We ran PBE0-D3(BJ) on gaseous Ti(NMe2)2(OH)2 and found that its distance from the central Ti to the ligand N atom is 1.879 Å, its shortest Ti-O distance, centre to ligand is 1.818 Å, its maximum centre–ligand Ti–O bond distance is 1.829 Å, its IAO partial charge of the central Ti atom is 1.44 e and its central-atom Ti charge from Bader charge analysis is 2.22 e.

When the intermediate in the aqueous cleavage of the Ti-N bond of Ti(OH)3-NHTi(OH)3 (a cluster model of the oxidised surface of a nitride of Ti) by H2PO4⁻ (3 further explicit waters, etchant at 1 mol/L, a path on which the metal first binds the new group; at this point: with the bond whole and a new group other than water on the metal) is calculated with B3LYP-D4/C-PCM, the d(Ti–N) for the bond to the leaving group is 2.154 Å.

When the protolysis reaction TiI₄(g) + (CH₃)₃CNH₂(g) → Ti((CH₃)₃CNH)I3(g) + HI(g) is calculated with ωB97X-D3(BJ), the interatomic distance R(Ti-N) of the newly created bond in the first product is 1.81 Å, the MBO of the newly formed Ti–N bond in product 1 is 1.34, the q_Hirshfeld(Ti) in product 1 is 0.28 e, the newly formed H–I bond distance in product 2 is 1.61 Å and the Mayer bond order (MBO) of the newly formed H–I bond in the second product is 0.99.

We ran ωB97X-D3(BJ) on the product complex of the gas-phase protolysis Ti(N(CH3)2)4 + HCOOH → Ti(N(CH3)2)3(HCOO) + HN(CH3)2 (spin multiplicity 1) and found that its Ti–N distance (bond broken in the reaction) is 2.40 Å, its titanium-nitrogen bond order from Mayer analysis for the bond that the reaction breaks is 0.28, its H–O distance (bond broken in the reaction) is 2.70 Å, its hydrogen-oxygen bond order from Mayer analysis for the bond that the reaction breaks is 0.00, its Ti–O distance (bond formed in the reaction) is 2.21 Å and its Mayer bond order (MBO) of the Ti–O bond created during the reaction is 0.96.

When the second intermediate in the aqueous cleavage of the Ti-N bond of Ti(NH2)3-NHTi(NH2)3 (a cluster model of a nitrogen-rich nitride of Ti) by H2O2 (keeping its O-O bond) (3 further explicit waters, etchant at 1 mol/L, a path on which the metal first binds the new group; at this point: with the bond whole and a new group other than water on the metal) is calculated with B3LYP-D4/C-PCM, the d(Ti–N) for the bond to the leaving group is 2.107 Å.

When the second transition state in the aqueous cleavage of the Ti-N bond of Ti(OH)3-NH2 (a cluster model of the oxidised surface of a nitride of Ti) by HF (3 further explicit waters, etchant at 1 mol/L, a path on which the metal first binds the new group; at this point: Ti-N breaks) is calculated with B3LYP-D4/C-PCM, the d(Ti–N) for the bond to the leaving group is 3.017 Å and the modulus of the imaginary frequency ωi is 167 cm^-1.